Simulation summary

crystal	symmetry	case	theory	result
AsCa2H(100) slab	P4/nmm	film 4.4 angstroms in thickness	HSE	computed smallest direct gap 2.639 eV
silver copper sulfide(100) slab	Pnma	film 4.0 angstroms in thickness	r²SCAN+D3(BJ)-ATM	ionization energy 3.32 eV